DFT results

Task: estimate the HSE result for the Zr-vacancy pair (Zr_Al–V_N) in AlN (aluminum nitride) (charge -1, spin 1/2, about Cs symmetry, nucleus: Al with 4 N at 1.87 to 1.90 Å, 3.32 Å from the atom with the most spin, mean of 2 alike) (remark: the isotropic part lacks core polarization).
Answer: ²⁷Al Fermi contact coupling A_iso 7.95 MHz and b(²⁷Al) = (A∥ − A_iso)/2 0.74 MHz